Calculated properties

- Ba1 Te1, (110)-oriented film, ca. 10 Å thick, outermost barium exchanged for lead: WC electron affinity (EA) 4.51 eV